Calculated properties

LAK on r²SCAN geometries predicts that an O atom (bonded to 2 Ga; 1.32 Å from the defect) at an O vacancy with two H 2.7 and 4.2 Å away (charge +2; as one H on metal and a hydroxyl; the missing O was bonded to 3 Ga; the metals nearest to the vacant site are Ga at 2.0 Å, Ga at 2.1 Å, Ga at 2.4 Å, Ga at 2.8 Å and Ga at 3.4 Å) in amorphous Ga-Zn oxide (Ga:Zn = 5:1) (remark: such values missed their lab check; a learned potential made the glass) has a quadrupole coupling C_Q of ¹⁷O of 4.47 MHz. r²SCAN gives an O atom (bonded to 1 In, 1 Ga and 2 Zn at 1.86 to 2.18 Å) in a-InGaZnO₄ cooled at a rate of 3 × 10¹² K/s (pristine, quenched model 6) (remark: such values missed their lab check; a learned potential made the glass; the sign means little, as η is near 1) a quadrupole coupling C_Q of ¹⁷O of -3.44 MHz and a field-gradient asymmetry η of 0.94. HSE06 on r²SCAN geometries gives an O atom (bonded to 3 In and 1 Ga at 2.00 to 2.21 Å) in amorphous indium-gallium oxide (2:1 In:Ga) (pristine, quenched model 7) (remark: such values missed their lab check; a learned potential made the glass) a quadrupole coupling C_Q of ¹⁷O of -2.84 MHz. LAK on r²SCAN geometries predicts that an O atom (bonded to 1 Ga and 2 Zn; to 2 Ga and 2 Zn without the defect; 3.68 Å from the defect) at interstitial H (charge +1; as a hydroxyl; nearest metals Zn at 2.3 Å, Ga at 2.4 Å, Ga at 2.9 Å, Zn at 3.0 Å and Ga at 3.1 Å) in amorphous gallium-zinc oxide (2:1 Ga:Zn) (remark: such values missed their lab check; a learned potential made the glass; includes a lasting rearrangement of the glass) has a quadrupole coupling C_Q of ¹⁷O of -3.42 MHz.